DFT results

According to DFT-r2SCAN, recoil-free γ-ray resonance absorption by tin-119 in HfNi₂Sn₂ (P4/nmm, no. 129) has a ⟨δ⟩ relative to CaSnO₃ or SnO₂ of 1.53 mm/s. According to r2SCAN+rVV10, SrNiC (P4/nmm, no. 129) has a resistivity–mean free path product along the worst axis of 122 ×10⁻¹⁶ Ω m². According to DFT-r2SCAN, HfRuZn₁₁ (C2/m, no. 12) has a Re(ε) at 633 nm of -1.9 and an imaginary relative permittivity (2nk) at 633 nm of 23. At the DFT-r2SCAN level, Ba5PdAu (C2/c) shows a total magnetic moment per atom of 0.10 Bohr magnetons per atom.